BEEF-vdW gives C3H9Br2IS in C2/c (remark: doubtful) an electron effective mass of 3.66 electron masses.
WC gives Pb5HgS3Te3 in P3m1 (remark: doubtful: the gap is so narrow that the bands may be inverted) an electron effective mass of 0.26 electron masses.